Simulation summary

* Ru [No. 194], tungsten impurity atom on the (0001) facet, (01-19) vicinal, no reconstruction, average terrace width 10.5 Å, alternating A/B steps, first-layer W_Ru at the base of step B (close-packed, triangular microfacet), 1 W/8.1 Å of step: RPBE on rescaled PBEsol geometries local magnetic moment on W 0.0 μ_B
* amorphous Ga-Zn oxide (Ga:Zn = 1:5), O atom (bonded to 1 Ga and 2 Zn; 1.84 Å from the defect) at interstitial H (charge -1; as a hydroxyl; nearest metals Zn at 2.4 Å, Zn at 2.5 Å, Zn at 2.5 Å, Zn at 2.6 Å and Ga at 2.8 Å): DFT-r2SCAN (remark: such values missed their lab check; a learned potential made the glass; metals trap two of the electrons, and in HSE06 such forms are almost never as stable as charge +1; includes a lasting rearrangement of the glass) ¹⁷O quadrupolar coupling constant C_Q 4.92 MHz, electric field gradient asymmetry parameter 0.38
* monoclinic HfO2 [P21/c], Al on Hf's site next to Lu on Hf's site, charge -2, atom: Al with 6 O at 1.86 to 2.11 Å, part of the defect: r2SCAN ΔSCF (remark: such values missed their lab check, which had only other elements) ΔE_B(Al 2p) relative to Al_Hf (q = -1) -0.37 eV, initial-state contribution to the Al 2p core-level shift relative to substitutional Al on the Hf site in charge state -1 -0.38 eV, final-state component of the Al 2p CLS (vs. Al_Hf with q = -1) 0.01 eV
* aqueous reaction CH3C(O)OOH + H10Si5 (SMILES [SiH2]1[SiH2][SiH2][SiH2][SiH2]1) → CH3COOH + H10OSi5 (SMILES O1[SiH2][SiH2][SiH2][SiH2][SiH2]1), pure water as a continuum only, non-dissociated solutes at 1 mol/L: ωB97M-V/SMD//B3LYP-D4 (remark: checked against only a few measurements) Δ_rG(25 °C) -490.8 kJ mol⁻¹, E_el(products) − E_el(reactants) -500.8 kJ mol⁻¹
* zinc-blende InP [F-43m], Cd on In's site next to Cd on In's site, charge -1, spin 1/2, about C2v symmetry, nucleus: P with 3 In at 2.54 to 2.55 Å and 1 Cd at 2.58 Å, 4.14 Å from the atom with the most spin, mean of 2 alike: r2SCAN on HSE06 geometries (remark: probably depends on the cell's size; the isotropic part lacks core polarization) A_iso(³¹P) 59.2 MHz, ³¹P anisotropic hyperfine coupling constant b (A∥ = a + 2b) 32.4 MHz
* 2H-MoSe2, beryllium-on-molybdenum substitution: r2SCAN+rVV10 with HSE06 band edges highest stable charge state 0.00 e, lowest stable charge state -2 e
* a (101) superlattice of rutile TiO2 and SnO2, 1 and 3 cation planes in turn, stress-free, space group Pc, the ideal rutile cell's axes, single domain at 0 K and fixed strain: DFT (LDA) (remark: the same calculation in r2SCAN+rVV10 missed its lab check; undoped rutile TiO2 comes out much too soft) out-of-plane dielectric constant between fields of ±1 MV/cm 14.8, polarization induced by 1 MV/cm normal to the layers, in the stiffer sense 1.22 μC cm⁻², energy density stored at 1 MV/cm normal to the layers, in the stiffer sense 0.61 J/cm³, induced polarization at 1 MV/cm perpendicular to the layers, softer sense 1.22 μC cm⁻², stored energy density at 1 MV/cm, cross-plane, in the softer sense 0.62 J/cm³
* CH2CH2I(ads) on F-precovered Mo(110) with an F areal density of 10.7 × 10^14 cm⁻², surface cell area 1.12 nm²: rev-vdW-DF2 (remark: the layer rearranges into a higher form than its reference, and a lower one may exist; an adsorbed state may be short-lived; the layer has a lower arrangement that the search missed) net Bader charge of the adsorbate -0.17 e, adsorption-induced work function change -0.59 eV, top harmonic vibrational frequency of the adsorbed species 3053 1/cm
* SiO2 on Si3N4, N atom (bonded to 3 Si at 1.73 to 1.85 Å; 2.6 Å from the defect's centre; 1.1 Å into the amorphous Si3N4 from the interface) at an O vacancy (charge 0; 0.4 Å into the amorphous SiO2 from the interface) in a stack: DFT-HSE06 (remark: one small model of the interface) IAO atomic charge of nitrogen in the electronic ground state -1.06 e
* amorphous InGaZnO4 surface carrying 6.9 × 10¹⁴ OH/cm², band of the O-H stretch of weakly hydrogen-bonded OH bonded to Ga and In (one mode per cell) at the reacting site before the step O-H* + O-SiH3* → (O)2SiH2* + H2 (earlier: SiH3(NiPr2) binds at O-H and loses NiPr2 as HNiPr2), cell area 1.2 nm²: r2SCAN+rVV10 (remark: one small patch, and a learned potential made the glass) mean internuclear distance r of the bonds taking part in the stretch 0.968 Å, axial component of the bond's Cartesian interatomic force constant 46.3 eV/Å², hydrogen-bond length from H to H 1.83 Å
* an O vacancy holding one H in amorphous In-Sn-Zn oxide (In:Sn:Zn = 1:1:1), charge +1, with H bonded to Sn at 1.91 Å, Sn at 1.99 Å, and 2.60 Å from the nearest O: DFT-r2SCAN (remark: a learned potential made the glass; this method's wavenumbers just missed their lab check) top harmonic frequency among the H vibrations 1407 1/cm, QTAIM charge of H -0.47 e
* hydroxylated α-Al2O3(0001), with 15.3 bridging OH per nm², Cl atom (bonded to Ta; accepting 2 H bonds from O; one of 5 alike) of intact adsorbed TaCl5, coverage 0.73 per nm²: PBEsol ΔSCF on r2SCAN+rVV10 geometries (remark: not checked against measurements; a bond of the surface opens) Cl 2p3/2 CLS relative to gas-phase TaCl5 (Cl bonded to Ta, averaged over 5 atoms) -2.71 eV